compound, system, theory, remark, harmonic vibrational wavenumber ν̃ [cm^-1]
α-cristobalite SiO2(101) with 4.9 single silanols per nm², "band of the Si-O stretch of OH bonded to Si (mixed with the motion of the slab's own bonds; bend of OH bonded to Si; the higher in wavenumber of 2 such; one mode per cell) at the reacting site before the step O-MoCl4* + H2O → O-MoCl3(OH)* + HCl (earlier: MoCl5 binds at O-H and loses Cl as HCl), 1.6 nm² cell", DFT (PBEsol), such values missed their lab check in r2SCAN+rVV10, 950